First-principles data

According to ωB97M-V/SMD//B3LYP-D4, the TS3 structure on the Ga–As cleavage pathway of Ga(OH)2(H2O)-AsH2 (a molecular model of GaAs) reacting with H2SO4 in water (3 further explicit waters, etchant at 1 mol/L, its parts already together, a path on which the metal first binds the new group; at this point: Ga-As breaks) has a Ga-As WBO (bond to leaving group) of 0.19, an IAO partial charge of the central Ga of 1.29 e and an IAO charge on the leaving As of 0.18 e. According to ωB97M-V/SMD//B3LYP-D4, TS2 (aqueous Ga–As cleavage by OH⁻, Ga(OH)2(H2O)-AsH2 cluster model of GaAs) (no further explicit waters, etchant at 1 mol/L, hydrolysis; at this point: H transfer) has a Ga-As WBO (bond to leaving group) of 0.04, an IAO partial charge of the central Ga of 1.36 e and an IAO charge on the leaving As of -0.48 e.